Calculations on gallium on the silicon site near the SiO₂/Si₃N₄ interface (a-SiO₂ side, 1.1 Å from interface 2, local coordination 1 N + 3 O) with TASK (remark: one site in one model; shallow levels aren't counted) yield a lowest-formation-energy charge state across the whole amorphous Si₃N₄ band gap of -1 e.